monoclinic ZrO2 [P21/c, no. 14], Ga_Zr-Ti_Zr complex, charge 0, spin 1/2, about C1 symmetry, nucleus: Zr with 7 O at 2.05 to 2.23 Å, 2.15 Å from the atom with the most spin
functional: HSE06 hybrid DFT
remark: hardly checked against measurements for such a metal; a lower, rearranged state exists; the isotropic part is numerically unsure by about 3 MHz; the isotropic part lacks core polarization
principal ⁹¹Zr hyperfine value (smallest in size): 11.3 MHz
principal ⁹¹Zr hyperfine value (middle in size): 11.7 MHz
principal ⁹¹Zr hyperfine value (largest in size): 12.3 MHz